NbN [Fm-3m] (under uniaxial compression along [111], all other stress components relaxed) was studied in RPBE (remark: not checked against measurements; in r2SCAN the structure is unstable, or nearly so, even before it's strained; earlier instabilities weren't tested), where its ideal compressive strength (first maximum of the true stress) equals 35.7 GPa and its engineering compression strain ε_peak corresponding to the peak stress equals 18 %.